Calculated properties

We ran DFT-r2SCAN on TcTa₇ZnCu₇N₁₆ (C2/m) and found that its mass density is 8.81 g/cm3, its energy relative to competing phases is 151 meV/atom and its crystal binding energy relative to isolated atoms is 5.82 eV atom⁻¹.
When Ta₂HfN₂ (R3̄m) is calculated with DFT-r2SCAN, the mass density is 14.92 g/cm3, the energy relative to competing phases is 100 meV/atom, the crystal binding energy relative to isolated atoms is 7.66 eV atom⁻¹ and the density of states at the Fermi energy is 0.37 per eV per atom.
We ran DFT-r2SCAN on Mo3N2 (R-3m) and found that its mass density is 9.36 g/cm3, its energy relative to competing phases is 13 meV/atom, its crystal binding energy relative to isolated atoms is 5.71 eV atom⁻¹ and its density of states at the Fermi energy is 0.51 per eV per atom.
When Eu₂La₃K (P3̄m1) is calculated with r²SCAN+rVV10, the mass density is 5.01 g/cm3, the energy relative to competing phases is 62 meV/atom, the crystal binding energy relative to isolated atoms is 3.01 eV atom⁻¹ and the density of states at the Fermi energy is 1.03 per eV per atom.
We ran r²SCAN+rVV10 on AgAsSe₂ (C2/c) and found that its mass density is 5.98 g/cm3, its energy relative to competing phases is -3 meV/atom and its crystal binding energy relative to isolated atoms is 3.05 eV atom⁻¹.
We ran r²SCAN+rVV10 on Sn₂HgLi₂F₁₂ (R3̄) and found that its mass density is 5.40 g/cm3, its energy relative to competing phases is 2 meV/atom and its crystal binding energy relative to isolated atoms is 3.97 eV atom⁻¹.
In the lab, MgWO4 (P2/c) shows a density of 6.89 g/cm³. We ran DFT-PBEsol on MgWO₄ (magnesium tungsten oxide) (C2) and found that its mass density is 6.05 g/cm3 and its energy relative to competing phases is 102 meV/atom.
When LiZnGeVN4 (I-4) is calculated with r²SCAN+rVV10, the mass density is 4.74 g/cm3, the energy relative to competing phases is 57 meV/atom and the crystal binding energy relative to isolated atoms is 4.61 eV atom⁻¹.
We ran DFT-r2SCAN on Nb₃Ga₂O₈ (P6₃mc) and found that its mass density is 6.18 g/cm3, its energy relative to competing phases is 92 meV/atom, its crystal binding energy relative to isolated atoms is 6.05 eV atom⁻¹ and its density of states at the Fermi energy is 0.28 per eV per atom.
When PtNi₂ (Immm) is calculated with DFT-r2SCAN, the mass density is 14.04 g/cm3, the energy relative to competing phases is 15 meV/atom, the crystal binding energy relative to isolated atoms is 5.06 eV atom⁻¹ and the density of states at the Fermi energy is 1.11 per eV per atom.
When Os₃MnY₂ (P6₃/mmc) is calculated with DFT-r2SCAN, the mass density is 12.44 g/cm3, the energy relative to competing phases is -18 meV/atom, the crystal binding energy relative to isolated atoms is 6.30 eV atom⁻¹ and the density of states at the Fermi energy is 0.79 per eV per atom.
We ran DFT-r2SCAN on NaSbO₂ (sodium metaantimonite) (C2/c) and found that its mass density is 4.78 g/cm3, its energy relative to competing phases is 15 meV/atom and its crystal binding energy relative to isolated atoms is 3.93 eV atom⁻¹.
We ran DFT-r2SCAN on Ni₂LaP₂ (I4/mmm) and found that its mass density is 6.60 g/cm3, its energy relative to competing phases is 14 meV/atom, its crystal binding energy relative to isolated atoms is 5.06 eV atom⁻¹ and its density of states at the Fermi energy is 0.61 per eV per atom.
When WGe2 (MoSi2 type, I4/mmm) is measured, the density is 12.1 g/cm³ (X-ray density, Ge-rich limit of homogeneity range, X-ray powder diffraction). We ran DFT-r2SCAN on WGe2 (C2/m) and found that its mass density is 10.73 g/cm3, its crystal binding energy relative to isolated atoms is 5.00 eV atom⁻¹ and its density of states at the Fermi energy is 0.42 per eV per atom.
When ScYLa₂O₆ (P2₁/c) is calculated with DFT-r2SCAN, the mass density is 5.88 g/cm3, the energy relative to competing phases is 24 meV/atom and the crystal binding energy relative to isolated atoms is 7.09 eV atom⁻¹.
Measurements on SeO2 (selenolite, P42/mbc) find a density of 4.16 g/cm³ (calculated from X-ray cell). We ran vdW-DF-cx on SeO2 (P21/c) and found that its mass density is 3.86 g/cm3 and its energy relative to competing phases is 62 meV/atom.